DFT results

| compound | symmetry | system | method | remark | result |
|---|---|---|---|---|---|
| ordered CdS₀.₅Se₀.₅ (11-20) | P3m1 | thickness t = 4.3 Å | PBE+D3(BJ) | doubtful: it includes the strain energy of another functional's geometry | surface energy per unit area 0.40 J/m^2 |
| Zr₄AuP | P4/mcc | - | PET-OMAD-S (machine-learned potential) | - | min. optical phonon freq. at Γ (imag. as negative) 57.49 1/cm |